DFT results

Pca21-phase HfO2 doped with 12.5% Y and 6.25% Ge (cation-site basis) and containing 3.12% compensating O vacancies (O-site basis) (stress-free, one Hf26Y4Ge2O62 SQS, monodomain, 1 = long axis, 3 = polarization direction with fluorite as the nonpolar reference) was studied in DFT-r2SCAN (remark: not checked against measurements; functionals disagree widely), where its e33 equals -0.90 C m⁻².
Within DFT-r2SCAN, vacancy-assisted diffusion of substitutional Zn on Y sites in C-type yttrium sesquioxide (path: the lowest for long-range travel, charge -4) (remark: the pair may not be bound; a rival form or path lies close; not checked against measurements) is found to have a pressure derivative of the migration barrier, dE_m/dP of -7.5 Å3, a minimum ∂E_m/∂ε_biax over orientations, (001) plane, tensile strain positive of -23 meV/%, a highest slope of migration energy vs. tensile biaxial strain in the (001) plane among hop orientations of 231 meV/%, a lowest (signed) strain coefficient of the migration energy among orientations, under uniaxial tension along [110] of -53 meV/% and a highest change in migration barrier per unit tensile strain over all orientations, uniaxial stress along [110] of 127 meV/%.
A Ga atom (bonded to 5 O at 1.82 to 2.29 Å) in indium gallium oxide (amorphous, 1 In per 2 Ga) (pristine structure from quench run 3) was studied in DFT-r2SCAN (remark: such values missed their lab check; a learned potential made the glass; the sign means little, as η is near 1), where its C_Q (e²qQ/h) of ⁷¹Ga equals -23.4 MHz and its EFG tensor asymmetry equals 0.94.
Within DFT-r2SCAN, an O atom (neighbours Zn at 1.95 Å (which has 3 O), Ga at 1.97 Å (5 O), Zn at 2.02 Å (5 O), In at 2.26 Å (4 O); H at 2.12 Å; 2.12 Å from the defect) at an O vacancy with one H 3.9 Å away (charge 0; as H on metal; the missing O was bonded to 1 In, 2 Ga and 1 Zn; the metals nearest to the vacant site are In at 2.0 Å, Zn at 2.3 Å, Zn at 2.4 Å, In at 2.6 Å and Zn at 3.5 Å) in amorphous InGaZnO4 of low density (5.24 g/cm³) (remark: not checked against measurements; a learned potential made the glass; it may ionize in a larger cell; this form is never the stable one in HSE06) is found to have an isotropic hyperfine interaction constant of the ¹⁷O nucleus of -76.0 MHz, a ¹⁷O hyperfine coupling A_xx (smallest-magnitude principal value) of -66.0 MHz, a principal ¹⁷O hyperfine coupling constant of intermediate magnitude of -66.0 MHz and a ¹⁷O hyperfine principal value (largest in magnitude) of -95.0 MHz.
Within HSE06 (partly with r²SCAN force constants) + T-matrix, P in an interstitial position (P_i) in rock salt magnesium monoxide (in the q = -1 charge state) (remark: not checked against measurements; the defect's scattering is probably a little low; a charged defect's resonance can depend on the cell's size) is found to have a lowest-lying phonon scattering resonance frequency, phase-shift derived, sharp or broad of 3.6 THz.
Within HISS, an O vacancy near the interface of amorphous Al2O3 on monolayer MoS2 (6.2 Å into the amorphous Al2O3 from interface 1, total charge 0, reaction: the O vacancy + H2 → 2 H on its cations) (remark: one path at one site in one model; may include a change elsewhere in the stack; not checked against measurements) is found to have an energy of the final state relative to the initial state of -3.02 eV.
A substitutional Pd impurity at the Zn site (Pd_Zn) in Zn4SeS3 (space group P-43m, No. 215) (atomically ordered alloy, growth limit most favourable to defect formation, palladium and zinc chemical potentials of -0.58 and -1.5 eV, respectively, measured from the elements) was studied in r²SCAN with HSE06 band edges (remark: not converged with the cell's size; not checked against measurements), where its formation energy at the VBM for charge state +2 equals 1.41 eV.
MgZnO2(Pmc21):In_Zn 12.5%, 2.6×10²¹ cm⁻³ (periodically doped ordered alloy, neutral impurities, r2SCAN cell parameters from before doping, excluding SOC) was studied in HSE06 on r²SCAN geometries (remark: not checked against measurements), where its electron–dopant scattering potential (rms matrix element × cell volume) for states 0.96 Å⁻¹ apart and 1.88 eV from the band edge equals 140 eV Å³.
Within optB88-vdW//rev-vdW-DF2, the reaction Rh(C2H4)2(acac)* → Rh(C2H4)2* + acac* on Rh(211) precovered with 7.9 O per nm² (1.78 nm² cell, acac: acetylacetonate) (remark: the same calculation in rev-vdW-DF2 missed its lab check on clean surfaces' barriers; the barrier may be too high, as the path starts above the reactants' lowest state; the saddle has no imaginary mode on a rigid slab; the layer rearranges into a higher form than its reference, and a lower one may exist; DFT didn't follow the whole path; it binds differently on the clean surface) is found to have an E_TS(covered) − E_TS(clean), both relative to the gas phase of 1.98 eV.
an O vacancy near the interface of amorphous La2O3 on amorphous HfO2 (1.3 Å into the amorphous HfO2 from interface 1, total charge +1, reaction: H in the O vacancy → the vacancy + H on a nearby anion) was studied in HISS + transition-state theory with a kT/h prefactor (remark: one path at one site in one model; the products have a lower arrangement; not checked against measurements), where its log10(k_rev/s⁻¹) with zero-point energy correction at 125 °C equals 5.7 and its log10(k_rev/s⁻¹) with zero-point energy correction at 400 °C equals 8.9.
Ge on Si's site next to interstitial Na in α-quartz SiO2 (space group P3221) (net spin 0 μB at charge +1 and 1 μB at charge 0, in a metastable form at charge 0) was studied in DD-r²SCAN (remark: one charge is never the lowest (negative U)), where its mass-weighted structural difference ΔQ = (Σ m_i ΔR_i²)^½ between charge states +1 and 0 equals 5.42 amu^½ Å and its max. atomic displacement, +1/0 equals 0.48 Å.
Within PBEsol on HSE06 geometries, Be on C's site next to interstitial C in C (space group Fd-3m) (charge -1, spin 1/2, about C1 symmetry, nucleus: C with 4 C at 1.44 to 1.57 Å, 2.26 Å from the atom with the most spin) (remark: this charge is never the stable one) is found to have a ¹³C isotropic hyperfine parameter a_iso of 66.0 MHz, an axial component b of the carbon-13 hyperfine tensor (A∥ = a + 2b) of 4.88 MHz and a Voronoi spin population of the atom of 0.039 electrons.